Compound & Space group & Functional & Maximum local moment m_max [Bohr magnetons] & net magnetization [T] & Absolute DOS spin polarization at EF [%] \\
\hline
Cr7C5 & No. 12 & r²SCAN & 1.58 & 0.00 & 0.00 \\